cubic CdS (#216), uniaxial strain ∥ [001]: +2% | GW (G₀W₀@PBE) | computed bandgap energy: 1.89 eV [experimental value: unstrained CdS (zincblende, F-43m): band gap 2.4 eV (300 K, direct)]
ZnGe2SnTe5 (#156) | LDA (remark: doubtful: it includes the strain energy of another functional's geometry) | ΔEf: -0.09 eV/atom